DFT results

Crystal; Space group; System; Functional; Remark; Volume [Å³/atom]
Be2Zn3Se3Te2; R3m; -; MACE-MPA-0+D3(BJ) (machine-learned potential); -; 22.5
CsZnAgSe2; Cmme; -; N12; -; 29.3
Al6P2AsSb3; P3m1; -; r2SCAN; -; 25.2
ZrPdCuSn; F-43m; -; r2SCAN+SOC; -; 17.2
HgMnSeTe; P3m1; -; r2SCAN; not the ground state; 30.6
Ca2NI; P63/mmc; at a pressure of 0.5 GPa; r2SCAN; -; 22.5
Sr4Ta2O9; P63/m; -; HSE06; -; 15.7
Ga5AlN6; P31m; -; PET-OMat-S+D3(BJ) (machine-learned potential); -; 11.3